First-principles data

With DFT-HSE06, we obtain for ordered Mg6AgAl0.5Ga0.5 [Cmmm] a D(E) averaged from about 0.4 eV below to about 0.4 eV above EF of 0.290 states/eV per atom.

With DFT-PBEsol, we obtain for a (101)-oriented slab of Fe8N (about 8 Å thick) an a-axis lattice constant of 5.571 Å, a cell parameter along the b axis of 8.292 Å, a mean nearest-neighbour distance of 1.992 Å and a distance between the outermost atomic planes of 6.715 Å.

With TM, we obtain for bismuth at the sulfur position in CsGdS2 [P6_3/mmc] (1 in 16) (remark: doubtful: the cell isn't fully relaxed) a theoretical widest DOS gap near the Fermi level EF of 0.659 eV and a theoretical energy gap between occupied and unoccupied states of 0.000 eV.

Calculations on a two-dimensional crystal of ZrTeHI with DFT-r2SCAN (remark: doubtful) yield an ionization potential (IP) of 4.60 eV.